{"formula": "SrCa₂F₆", "sg": "I4/mmm, #139", "xc": "GGA-PBE", "theoretical band gap [eV]": 6.91}